Calculated properties

When C15H10F5NO (space group Cc) is calculated with r2SCAN+rVV10, the V_zz at the O nucleus is -14.9 ×10²¹ V/m², the O-site field-gradient asymmetry parameter is 0.30, the O quadrupolar coupling magnitude is 9.23 MHz, the highest O NQR frequency is 2.72 MHz, the V_zz at the N nucleus is -7.08 ×10²¹ V/m² and the N-site field-gradient asymmetry parameter is 0.30. When ScCo4Ga3 (space group P4/mmm) is calculated with r2SCAN, the V_zz at the Sc nucleus is -0.13 ×10²¹ V/m², the Sc-site field-gradient asymmetry parameter is 0.00, the Sc quadrupolar coupling magnitude is 0.703 MHz, the highest Sc NQR frequency is 0.151 MHz, the V_zz at the Co nucleus is 0.73 ×10²¹ V/m² and the Co-site field-gradient asymmetry parameter is 0.95. We ran r2SCAN on NiY₃ (space group Pnma) and found that its V_zz at the Ni nucleus is 7.02 ×10²¹ V/m², its Ni-site field-gradient asymmetry parameter is 0.55, its Ni quadrupolar coupling magnitude is 27.5 MHz and its highest Ni NQR frequency is 14.4 MHz. We ran r2SCAN+rVV10 on YDyRb₂Te₄ (space group P2/m) and found that its V_zz at the Y nucleus is 0.193 ×10²¹ V/m² and its Y-site field-gradient asymmetry parameter is 0.11. When BiCa₂BaAs (space group P4mm) is calculated with r2SCAN+rVV10, the V_zz at the As nucleus is 5.11 ×10²¹ V/m², the As-site field-gradient asymmetry parameter is 0.00, the As quadrupolar coupling magnitude is 38.4 MHz and the highest As NQR frequency is 19.2 MHz. We ran r2SCAN+U on PuCrGa₂O₈ (space group Cmmm) and found that its V_zz at the Ga nucleus is -2.41 ×10²¹ V/m², its Ga-site field-gradient asymmetry parameter is 0.35, its Ga quadrupolar coupling magnitude is 9.94 MHz, its highest Ga NQR frequency is 5.08 MHz, its V_zz at the Cr nucleus is 6.27 ×10²¹ V/m² and its Cr-site field-gradient asymmetry parameter is 0.99. We ran r2SCAN on Li2NiP2 (space group P4/mbm) and found that its V_zz at the Li nucleus is -0.02 ×10²¹ V/m², its V_zz at the Ni nucleus is -8.14 ×10²¹ V/m², its Ni-site field-gradient asymmetry parameter is 0.00, its Ni quadrupolar coupling magnitude is 31.9 MHz, its highest Ni NQR frequency is 16.0 MHz and its V_zz at the P nucleus is 6.98 ×10²¹ V/m². When AlFeCu₂ (space group P4/mmm) is calculated with r2SCAN, the V_zz at the Cu nucleus is 3.36 ×10²¹ V/m², the Cu-site field-gradient asymmetry parameter is 0.73, the Cu quadrupolar coupling magnitude is 17.9 MHz, the highest Cu NQR frequency is 9.69 MHz, the V_zz at the Fe nucleus is 2.54 ×10²¹ V/m² and the Fe-site field-gradient asymmetry parameter is 0.00.